r2SCAN gives orthorhombic BaCdPt2O6 (space group Amm2, No. 38) (remark: doubtful) a harmonic mean of the directional hole effective masses of 2.255 mₑ.
HLE17 predicts that trigonal In2Ga2S3Te (space group P3m1, No. 156) has a harmonic mean of the directional hole effective masses of 0.332 mₑ.
WC gives tetragonal Ba2Ca2As2O (space group I4/mmm, No. 139) a harmonic mean of the directional hole effective masses of 0.226 mₑ.
r2SCAN+rVV10 gives trigonal K3HCl2 (space group P-3m1, No. 164) a harmonic mean of the directional hole effective masses of 5.439 mₑ.